Calculated properties

- Cr3KO8 (C2/m, No. 12), ε_[001] = -1%, uniaxial: DFT (LDA) net magnetization 0.25 μB/atom
- Pt6FeMn (P4/mmm, No. 123): DFT (PBE) net magnetization 1.11 μB/atom
- VSe2, sheet: r2SCAN+rVV10 net magnetization 0.30 μB/atom
- FeMnP2Se6, 2D sheet, with the lattice vectors of MnFeP2S6: optB86b-vdW net magnetization 0.50 μB/atom